Calculated properties

r²SCAN on HSE06 geometries run on ordered Hf0.5Zr0.5O2 in Pc, no. 7, (Va_O + Va_Zr) complex, polar orthorhombic phase, Hf and Zr in alternate (001) planes, charge -3, spin 1/2, on the O site with 1 Hf and 2 Zr at a mean 2.11 Å, about C1 symmetry, nucleus: Zr with 6 O at 2.00 to 2.28 Å, with the most spin (remark: the isotropic part lacks core polarization; in a test radical the isotropic part was over 25% off the all-electron value) finished: ⁹¹Zr dipolar hyperfine term T (A∥ = a_iso + 2T) = -13.6 MHz